Compound & Space group & Functional & Mean atomic volume [Å^3/atom] \\
\hline
NaCaCdInBr6 & R3 & DFT-LDA & 28.9 \\